Calculations on Mg11InY16Ga4 (I4/mmm) with r²SCAN yield a mean density of states in a window of roughly ±0.4 eV centred on E_F of 0.777 states/eV per atom. With PBEsol, we obtain for AgAuIn2Te8 (P-1) a mean density of states in a window of roughly ±0.4 eV centred on E_F of 0.500 states/eV per atom, a Hill-averaged shear modulus G_H of 19.49 GPa, an aggregate Young's modulus Y (VRH) of 51.56 GPa, an isotropic Poisson ratio (VRH) of 0.323, a polycrystalline longitudinal sound velocity of 3.101 km s⁻¹ and an aggregate shear-wave velocity V_S of 1.587 km s⁻¹. With HISS, we obtain for Y4CSeS2 (P2/m) a mean density of states in a window of roughly ±0.4 eV centred on E_F of 0.230 states/eV per atom. Calculations on Sb replacing Ni in L12 Ni3Ge (Sb doping level: 16.7%) with PBEsol yield a mean density of states in a window of roughly ±0.4 eV centred on E_F of 0.637 states/eV per atom. With r²SCAN, we obtain for neutral Ti on the As site (next to 3 Ti and 3 Zr) in ordered Zr0.75Ti0.25Sb0.5As0.5 (P3m1) (32-site supercell) a mean density of states in a window of roughly ±0.4 eV centred on E_F of 0.546 states/eV per atom. Calculations on Cd replacing Ni in Ni2In3 (P-3m1) (substituted fraction x = 1/12) with r²SCAN yield a mean density of states in a window of roughly ±0.4 eV centred on E_F of 0.304 states/eV per atom. Calculations on PdAu8Zn6 (R-3) with r²SCAN (remark: doubtful) yield a mean density of states in a window of roughly ±0.4 eV centred on E_F of 0.270 states/eV per atom. With r²SCAN, we obtain for Ga2Al4N3As3 (P3m1) a mean density of states in a window of roughly ±0.4 eV centred on E_F of 0.064 states/eV per atom. Calculations on D019 WIr3 (P63/mmc) with r²SCAN yield a mean density of states in a window of roughly ±0.4 eV centred on E_F of 0.545 states/eV per atom. Calculations on Hf replacing Mo in A15 Mo3Si (Hf doping level: 4.17%) with HSE06 yield a mean density of states in a window of roughly ±0.4 eV centred on E_F of 0.376 states/eV per atom. With rVV10, we obtain for CaCu4In (F-43m) a mean density of states in a window of roughly ±0.4 eV centred on E_F of 0.421 states/eV per atom. With r²SCAN, we obtain for neutral Ni on the Mg site in MgPrNi4 (F-43m) (24-site supercell) (remark: doubtful) a mean density of states in a window of roughly ±0.4 eV centred on E_F of 1.212 states/eV per atom, a degree of spin polarisation around E_F of 62.65 %, a total spin moment m_s of the cell of 3.601 Bohr magnetons and a maximum local spin moment of 1.905 Bohr magnetons.